Simulation summary

reaction AlH(hfac)* → Al(hfac)* + H* on Ru(0001), hfac: hexafluoroacetylacetonate / optB88-vdW//rev-vdW-DF2 (remark: this method puts whole depositions too far uphill) / reaction energy with each species adsorbed separately -0.23 eV